Simulation summary

DFT-HSE06 run on ZnCd₃S₂Se₂ (#160) finished: cell volume per atom = 26 Å^3/atom